Calculated properties

ωB97X-D3(BJ) predicts that gaseous IrO2Cl2⁻ (singlet, anion of: dichlorodioxoiridium) has a vibrational zero-point energy of 0.222 eV, a harmonic frequency of the softest vibrational mode of 85 cm⁻¹ and a highest harmonic frequency of 1074 cm⁻¹. ωB97X-D3(BJ) predicts that gaseous SrI2 (name: strontium diiodide) has a vibrational zero-point energy of 0.024 eV. ωB97X-D3(BJ) predicts that gaseous Al(EtCp)Me⁻ (singlet, rearranged, anion of: (ethylcyclopentadienyl)(methyl)aluminium) has a vibrational zero-point energy of 4.719 eV. ωB97X-D3(BJ) gives gaseous SeBr3⁺ (singlet, cation of: selenium tribromide) a vibrational zero-point energy of 0.084 eV. ωB97X-D3(BJ) predicts that gaseous ZrCp(OH)2⁺ (singlet, cation of: (cyclopentadienyl)dihydroxozirconium) has a vibrational zero-point energy of 3.025 eV. ωB97X-D3(BJ) gives gaseous Ga(OH)2 (name: dihydroxogallium) a vibrational zero-point energy of 0.716 eV, a harmonic frequency of the softest vibrational mode of 187 cm⁻¹ and a highest harmonic frequency of 3902 cm⁻¹. ωB97X-D3(BJ) gives gaseous ZrMeF⁺ (doublet, cation of: fluoro(methyl)zirconium) a vibrational zero-point energy of 0.964 eV, a harmonic frequency of the softest vibrational mode of 81 cm⁻¹ and a highest harmonic frequency of 3118 cm⁻¹. ωB97X-D3(BJ) predicts that gaseous c-C4F8⁺ (doublet, cation of: octafluorocyclobutane) has a vibrational zero-point energy of 1.278 eV. ωB97X-D3(BJ) predicts that gaseous Pt(CO)2(PH3)⁻ (doublet, anion of: dicarbonyl(phosphine)platinum) has a vibrational zero-point energy of 1.154 eV. ωB97X-D3(BJ) gives gaseous SiCl3Br (name: bromotrichlorosilane) a vibrational zero-point energy of 0.191 eV, a harmonic frequency of the softest vibrational mode of 129 cm⁻¹ and a highest harmonic frequency of 633 cm⁻¹. ωB97X-D3(BJ) predicts that gaseous AlMe2(O2CH)⁻ (doublet, anion of: (formato)dimethylaluminium) (remark: the ion is at best metastable) has a vibrational zero-point energy of 2.526 eV. ωB97X-D3(BJ) gives gaseous ZnCl2(NMe3)⁻ (doublet, anion of: dichloro(trimethylamine)zinc) a vibrational zero-point energy of 3.401 eV. ωB97X-D3(BJ) gives gaseous GaEt2Cl⁻ (doublet, anion of: chlorodiethylgallium) a vibrational zero-point energy of 3.527 eV. ωB97X-D3(BJ) gives gaseous MoCp2H (name: bis(cyclopentadienyl)hydridomolybdenum) a vibrational zero-point energy of 4.851 eV. ωB97X-D3(BJ) gives gaseous triaz (name: the neutral radical of the 1,3-diisopropyltriazenido ligand) a vibrational zero-point energy of 5.510 eV. ωB97X-D3(BJ) gives gaseous Al(allyl)Me2⁻ (doublet, anion of: (allyl)dimethylaluminium) (remark: the ion is at best metastable) a vibrational zero-point energy of 3.723 eV. ωB97X-D3(BJ) gives gaseous Si(NsBu2)⁻ (triplet, anion of: (di-sec-butylamido)silicon) (remark: a ground state's spin is unsure) a vibrational zero-point energy of 6.864 eV. ωB97X-D3(BJ) gives gaseous HfCl(OH)2⁻ (singlet, anion of: chlorodihydroxohafnium) a vibrational zero-point energy of 0.656 eV, a harmonic frequency of the softest vibrational mode of 79 cm⁻¹ and a highest harmonic frequency of 3760 cm⁻¹. ωB97X-D3(BJ) gives gaseous WCl4(NH2) (name: amidotetrachlorotungsten) a vibrational zero-point energy of 0.881 eV, a harmonic frequency of the softest vibrational mode of 82 cm⁻¹ and a highest harmonic frequency of 3667 cm⁻¹. ωB97X-D3(BJ) gives gaseous MnI(CO) (name: carbonyliodomanganese) a vibrational zero-point energy of 0.219 eV, a harmonic frequency of the softest vibrational mode of 46 cm⁻¹ and a highest harmonic frequency of 2085 cm⁻¹. ωB97X-D3(BJ) gives gaseous NiF(dmamp)⁻ (doublet, anion of: (1-dimethylamino-2-methyl-2-propoxo)fluoronickel) a vibrational zero-point energy of 5.466 eV. ωB97X-D3(BJ) gives gaseous AsH2(OtBu) (name: (tert-butoxy)arsine) a vibrational zero-point energy of 3.891 eV. ωB97X-D3(BJ) predicts that gaseous HfCp2H2⁻ (doublet, anion of: bis(cyclopentadienyl)dihydridohafnium) has a vibrational zero-point energy of 4.875 eV. ωB97X-D3(BJ) gives gaseous GaH3(AsH3)⁺ (doublet, cation of: (arsine)trihydridogallium) a vibrational zero-point energy of 1.171 eV, a harmonic frequency of the softest vibrational mode of 67 cm⁻¹ and a highest harmonic frequency of 2397 cm⁻¹. ωB97X-D3(BJ) predicts that gaseous WCl5(NCO)⁺ (doublet, cation of: pentachloro(isocyanato)tungsten) has a vibrational zero-point energy of 0.572 eV. ωB97X-D3(BJ) gives gaseous SiF⁻ (triplet, anion of: fluorosilylidyne radical) a vibrational zero-point energy of 0.041 eV and a harmonic wavenumber (ω$_e$) of 664 cm⁻¹. ωB97X-D3(BJ) predicts that gaseous Ga(iPr)3⁻ (doublet, anion of: triisopropylgallium) has a vibrational zero-point energy of 7.557 eV. ωB97X-D3(BJ) gives gaseous CI3⁻ (singlet, anion of: triiodomethyl radical) a vibrational zero-point energy of 0.109 eV. ωB97X-D3(BJ) predicts that gaseous Hf(CH2Ph)Cl3 (name: (benzyl)trichlorohafnium) has a vibrational zero-point energy of 3.324 eV. ωB97X-D3(BJ) gives gaseous CrOBr2 (name: dibromooxochromium) a vibrational zero-point energy of 0.140 eV. ωB97X-D3(BJ) gives gaseous Te(vinyl)⁻ (singlet, anion of: vinyltellurium) a vibrational zero-point energy of 1.116 eV, a harmonic frequency of the softest vibrational mode of 297 cm⁻¹ and a highest harmonic frequency of 3194 cm⁻¹. ωB97X-D3(BJ) gives gaseous SiF4(py)⁻ (doublet, anion of: tetrafluoro(pyridine)silicon) a vibrational zero-point energy of 2.757 eV.